Simulation summary

MnRbSb (space group P4/nmm), on the lattice of CsMnSb by r²SCAN → magnetic moment 0.00 μ_B/atom